Simulation summary

Task: estimate the r2SCAN+rVV10 and r2SCAN result for CaY$_2$Se$_4$ (space group Imma).
Answer: ⟨ħω_LO⟩ 30 meV

Q: What does r2SCAN give for Ca$_4$N$_2$S (space group Cmcm)?
A: The ⟨ħω_LO⟩ is 49 meV.

Task: estimate the r2SCAN result for ordered MgSiAs$_{1.5}$P$_{0.5}$ (space group C2).
Answer: ⟨ħω_LO⟩ 47 meV

Task: estimate the r2SCAN result for CaP (space group P$\bar{6}$m2).
Answer: ⟨ħω_LO⟩ 36 meV

Task: estimate the r2SCAN result for Mg$_2$HgS$_3$ (space group Fdd2).
Answer: ⟨ħω_LO⟩ 32 meV

Q: What does r2SCAN+rVV10 and r2SCAN give for ordered ZnTe$_{0.5}$Se$_{0.5}$ (space group Cm)?
A: The ⟨ħω_LO⟩ is 28 meV.

Q: What does r2SCAN give for AlSiP (space group R3m)?
A: The ⟨ħω_LO⟩ is 58 meV.

Task: estimate the r2SCAN+rVV10 and r2SCAN result for MgGa$_2$Te$_2$Se$_2$ (space group P1).
Answer: ⟨ħω_LO⟩ 29 meV

Q: What does r2SCAN+rVV10 and r2SCAN give for KNdTe$_4$ (space group P4/nbm)?
A: The ⟨ħω_LO⟩ is 18 meV.

Q: What does r2SCAN give for ordered Mg$_{0.5}$Zn$_{0.5}$S (space group Pna2$_1$)?
A: The ⟨ħω_LO⟩ is 47 meV.

Task: estimate the r2SCAN result for ordered Cu$_3$Ta$_{0.5}$Nb$_{0.5}$Se$_4$ (space group F$\bar{4}$3m).
Answer: ⟨ħω_LO⟩ 32 meV

Q: What does r2SCAN+rVV10 and r2SCAN give for Mg$_2$Ga$_2$SeS$_4$ (space group P$\bar{3}$m1)?
A: The ⟨ħω_LO⟩ is 39 meV.

Q: What does r2SCAN+rVV10 and r2SCAN give for YInSeS (space group P$\bar{6}$m2)?
A: The ⟨ħω_LO⟩ is 23 meV.

Task: estimate the r2SCAN result for Sr$_3$GaN$_3$ (space group P6$_3$/m).
Answer: ⟨ħω_LO⟩ 50 meV

Task: estimate the r2SCAN result for low-cristobalite AlPO$_4$.
Answer: ⟨ħω_LO⟩ 95 meV

Q: What does r2SCAN give for Cd2Os(CN)6 (cadmium hexacyanoosmate(II)) (space group P-31m, No. 162)?
A: The ⟨ħω_LO⟩ is 32 meV.

Q: What does r2SCAN give for Ti$_2$FePtSb$_2$ (space group I$\bar{4}$2d)?
A: The ⟨ħω_LO⟩ is 35 meV.

Task: estimate the r2SCAN result for Na$_2$PtSe$_2$ (space group Cmc2$_1$).
Answer: ⟨ħω_LO⟩ 20 meV

Q: What does r2SCAN give for Bi$_3$(TeO$_6$)(BO$_3$) (space group P6$_3$)?
A: The ⟨ħω_LO⟩ is 52 meV.

Q: What does r2SCAN+rVV10 and r2SCAN give for cubic Na$_3$SbSe$_4$?
A: The ⟨ħω_LO⟩ is 19 meV.

Task: estimate the r2SCAN+rVV10 and r2SCAN result for CuIn5Te8 (space group P-42m).
Answer: ⟨ħω_LO⟩ 18 meV

Q: What does r2SCAN+U give for MgNiPt2O6 (space group Cmmm)?
A: The ⟨ħω_LO⟩ is 47 meV.

Q: What does r2SCAN give for SrZrN$_2$ (space group P4/nmm)?
A: The ⟨ħω_LO⟩ is 49 meV.

Q: What does r2SCAN give for Cu3TeS3Cl (space group R3m)?
A: The ⟨ħω_LO⟩ is 20 meV.